Calculated properties

compound & symmetry & system & theory & remark & result \\
\hline
tetragonal Mg₂Ca₃ & P4/mbm & - & PBE & without LO-TO splitting & highest-frequency Γ mode without LO–TO splitting 213 cm⁻¹ \\
Ge4SSeTe2 & C2/m & at 3 GPa & PBEsol0 & doubtful: the run may have ended in a false, metastable or unconverged electronic or spin state & theoretical smallest direct gap 0.249 eV \\